formula	system	theory	remark	result
the reaction Rh(C2H4)2(Cp)* → Rh(C2H4)(Cp)* + C2H4* on Rh(111) precovered with 12.7 H per nm²	1.57 nm² cell	harmonic transition-state theory on rev-vdW-DF2	this method missed its lab check on clean surfaces' barriers; any barrier to entering the layer is left out; only an estimate, as no saddle converged; may be too fast, as any rise to the separated fragments isn't counted	common logarithm of the reaction probability per surface collision from the gas phase at 300 °C, layer blocking not included -3.6
reaction Ru(cod)(CO)3* → Ru(cod)(CO)2* + CO* on Ru(0001) precovered with 7.5 NH per nm²	1.59 nm² cell, cod: 1,5-cyclooctadiene	harmonic transition-state theory on rev-vdW-DF2	this method missed its lab check on clean surfaces' barriers; the layer has a lower arrangement that the search missed; may be too fast, as any rise to the separated fragments isn't counted	common logarithm of the reaction probability per surface collision from the gas phase at 300 °C, layer blocking not included 0.0
H abstraction from N2H4* forming NH2NH* and H* on Ir(111) functionalized with 1.9 acac per nm²	1.61 nm² cell, acac: acetylacetonate	harmonic transition-state theory on optB88-vdW//rev-vdW-DF2	the same calculation in rev-vdW-DF2 missed its lab check on clean surfaces' barriers; any barrier to entering the layer is left out	common logarithm of the reaction probability per surface collision from the gas phase at 300 °C, layer blocking not included 0.0
NbCl5* dissociation to NbCl4* + Cl* on the (10-12) face of Si-terminated NbSi2 carrying 3.3 N(CH3)2 per nm²	1.53 nm² cell	harmonic transition-state theory on RPBE//rev-vdW-DF2	the saddle has no imaginary mode on a rigid slab; the surface itself rearranges; the layer rearranges into a higher form than its reference, and a lower one may exist; the search may have missed a lower arrangement of the layer; may be too fast, as any rise to the separated fragments isn't counted	common logarithm of the reaction probability per surface collision from the gas phase at 300 °C, layer blocking not included -18.8
the reaction Si3H8* → SiH3SiHSiH3* + H* on Ru/Si-terminated CsCl-type RuSi(110) precovered with 3.1 PF3 per nm²	0.97 nm² cell	harmonic transition-state theory on rev-vdW-DF2	this method missed its lab check on clean surfaces' barriers	common logarithm of the reaction probability per surface collision from the gas phase at 300 °C, layer blocking not included 0.0
the reaction N2H4* → NH2NH* + H* on Mo(110) precovered with 4.5 N(CH3)2 per nm²	1.12 nm² cell	harmonic transition-state theory on rev-vdW-DF2	this method missed its lab check on clean surfaces' barriers; the layer rearranges into a higher form than its reference, and a lower one may exist; any barrier to entering the layer is left out	common logarithm of the reaction probability per surface collision from the gas phase at 300 °C, layer blocking not included -1.0
Si2H6(ads) → SiH3SiH2(ads) + H(ads) on TaSi2(10-12) (Si termination, Br precoverage 7.9 nm⁻²)	1.53 nm² cell	harmonic transition-state theory on rev-vdW-DF2	this method missed its lab check on clean surfaces' barriers; the layer has a lower arrangement that the search missed; the saddle has no imaginary mode on a rigid slab; the surface itself rearranges; the layer rearranges into a higher form than its reference, and a lower one may exist; may include a further rebuilding of the surface; DFT didn't follow the whole path	common logarithm of the reaction probability per surface collision from the gas phase at 300 °C, layer blocking not included -11.3
reaction Ti(N(CH3)2)4* → Ti(CH3NCH2)(N(CH3)2)3* + H* on Si-terminated C54-TiSi2(111) precovered with 3.9 N(CH3)2 per nm²	1.82 nm² cell	harmonic transition-state theory on RPBE//rev-vdW-DF2	the search may have missed a lower arrangement of the layer; may be too fast, as any rise to the separated fragments isn't counted	common logarithm of the reaction probability per surface collision from the gas phase at 300 °C, layer blocking not included -24.6
the reaction Ru(C6H6)(chd)* → Ru(cyclo[CH2CHCHCHCHCH])(C6H6)* + H* on Al-terminated RuAl(100) precovered with 22.3 Ru per nm²	1.61 nm² cell, chd: 1,3-cyclohexadiene	harmonic transition-state theory on optB88-vdW//rev-vdW-DF2	the same calculation in rev-vdW-DF2 missed its lab check on clean surfaces' barriers; the barrier may be far too high, as the path may not begin at the reactant's lowest pose; the saddle has no imaginary mode on a rigid slab; the program warned about an electronic state; the search may have missed a lower arrangement of the layer; DFT didn't follow the whole path; may be too fast, as any rise to the separated fragments isn't counted	log₁₀ of the surface reaction probability per collision from the gas phase at 300 °C 0.0
the reaction Co(iPr-amd)2* → Co(CH3CH(CH3)NC(CH3)NC(CH3)CH3)(iPr-amd)* + H* on Co/Si-terminated CoSi(100) precovered with 0.6 iPr-amd per nm²	1.56 nm² cell, iPr-amd: N,N'-diisopropylacetamidinate	harmonic transition-state theory on rev-vdW-DF2	this method missed its lab check on clean surfaces' barriers; DFT didn't follow the whole path; may be too fast, as any rise to the separated fragments isn't counted	common logarithm of the reaction probability per surface collision from the gas phase at 300 °C, layer blocking not included 0.0
reaction TiCpCl3* → Ti(cyclo[CCHCHCHCH])Cl3* + H* on Al-terminated γ-TiAl(110) precovered with 7.3 Cl per nm²	1.37 nm² cell	harmonic transition-state theory on optB88-vdW//rev-vdW-DF2	the same calculation in rev-vdW-DF2 missed its lab check on clean surfaces' barriers; the surface itself rearranges; counts from the reactant's rearranged layer; the top may be too high, as its layer is in a higher form than the reactant's; the search may have missed a lower arrangement of the layer; may include a further rebuilding of the surface; the layer is metastable; any barrier to entering the layer is left out; may be too fast, as any rise to the separated fragments isn't counted	common logarithm of the reaction probability per surface collision from the gas phase at 300 °C, layer blocking not included -5.2
Ni(PF3)4* → Ni(PF3)3* + PF3* on CH3-precovered (3.9 nm⁻²) Ni/Si-terminated NiSi(111)	1.54 nm² cell	harmonic transition-state theory on RPBE//rev-vdW-DF2	the barrier may be too high, as the path starts above the reactants' lowest state; may be too fast, as any rise to the separated fragments isn't counted	common logarithm of the reaction probability per surface collision from the gas phase at 300 °C, layer blocking not included -30.4
SiH2I2(ads) → SiHI2(ads) + H(ads) on Mo3Si(110) (Si termination, I precoverage 5.9 nm⁻²)	1.35 nm² cell	harmonic transition-state theory on optB88-vdW//rev-vdW-DF2	the same calculation in rev-vdW-DF2 missed its lab check on clean surfaces' barriers; the layer rearranges into a higher form than its reference, and a lower one may exist; any barrier to entering the layer is left out	common logarithm of the reaction probability per surface collision from the gas phase at 300 °C, layer blocking not included -10.6